Calculated properties

Compound & Space group & Theory & Result & experiment \\
\hline
rock-salt PbSe & Fm-3m & WC & hole mass (harmonic mean over directions) 0.109 m_e & hole mass = 0.34 m_e (weighted average) \\
Ta3VC4 & Cmmm & GGA-PBE & density of states within about 0.2 eV of the Fermi level 0.381 states/eV per atom & - \\
Sn$_2$CuNi & P$\bar{3}$m1, No. 164 & GGA-PBEsol & density of states within about 0.2 eV of the Fermi level 0.385 states/eV per atom; mean Fermi velocity 8.658 10⁵ m/s & - \\
SnTiMg$_2$O$_6$ & R3, No. 146 & LDA+U & electron effective mass 0.59 m_e & - \\